Computed values

| crystal | symmetry | system | functional | result |
|---|---|---|---|---|
| 14H-silicon carbide | P3m1, no. 156 | -3.6% (0001) biaxial strain | PET-MAD-S 1.6 (machine-learned potential) | elastic strain energy 50.28 meV atom⁻¹; average in-plane stress (tensile positive) -23.26 GPa |
| InGaP2 | P3m1 | +4.5% shear strain between [11-20] and [1-100] | PBE | elastic strain energy 5.356 meV atom⁻¹; shearing stress 1.686 GPa |
| InGa3Te2Se2 | P3m1 | -1% biaxial strain in the (0001) plane | PBE+D3(BJ) | me* 0.09 mₑ |
| HfSiC2 | P3m1, no. 156 | - | r2SCAN | me* 0.64 mₑ |
| SnSi4C5 | R3m, no. 160 | pressurized to 6 GPa | GFN1-xTB (tight binding) | softest optical mode frequency at q = 0 (negative if unstable) 86.57 cm^-1 |
| GeSc2Se2Te2 | Imm2, no. 44 | -1.2% [001] uniaxial strain | PBE | hole effective mass mh* harmonically averaged over directions 0.275 mₑ; elastic strain energy 1.141 meV atom⁻¹; σ_uniaxial (tensile > 0) -1.190 GPa |
| InGaO3 | R3c | +3% uniaxial strain along [0001] | MACE-MPA-0 (machine-learned potential) | softest optical mode frequency at q = 0 (negative if unstable) 122.9 cm^-1 |
| L12 PdAu3 | - | - | PBEsol | mean Fermi speed 8.398 10⁵ m/s |